When Rb2SnMg2Te4 (space group C2/m) is calculated with MS0 (remark: doubtful), the electron effective mass is 0.60 mₑ.
When YInS3 (space group R3c) is calculated with BEEF-vdW, the electron effective mass is 0.42 mₑ.
When CsRb2K3TeS2Se3 (space group P1) is calculated with LDA, the electron effective mass is 0.39 mₑ.
When Zr2Pt2GaBi (space group I-42d) is calculated with PBEsol, the electron effective mass is 0.82 mₑ.
We ran r2SCAN on Zr3PtS3Se5 (space group P3m1) and found that its electron effective mass is 0.63 mₑ.
We ran r2SCAN on InGa5NPAs4 (space group Pmm2) (remark: doubtful: the gap is so narrow that the bands may be inverted) and found that its electron effective mass is 0.04 mₑ.
When BaSbO3 (space group R-3) is calculated with SCAN, the electron effective mass is 0.29 mₑ.
We ran r2SCAN on Sc2InAlN4 (space group P3m1) and found that its electron effective mass is 0.27 mₑ.
We ran PBEsol on LiSc2NbO6 (space group R3) (remark: doubtful) and found that its electron effective mass is 2.40 mₑ.
When Ga2AlP2As (space group Cm) is calculated with r2SCAN (remark: doubtful), the electron effective mass is 0.37 mₑ.
We ran PBEsol on Ba4O3 (space group P-43m) (remark: doubtful: the gap is so narrow that the bands may be inverted) and found that its electron effective mass is 0.26 mₑ.
We ran r2SCAN on Ag2HgZrSTe3 (space group Cm) and found that its electron effective mass is 0.37 mₑ.